DFT results

TiMoS2Se2 (space group P3m1), As substituting for Se (next to 3 Ti), 1 in 8 / DFT-LDA / DOS within ~0.4 eV of E_F: 0.375 states/eV per atom
Pt2CuAl (space group P4/mmm), neutral Cu vacancy, 32-atom cell, from the pure elements / PET-OMAD-S (machine-learned potential) / defect formation enthalpy ΔH_f: 1.22 eV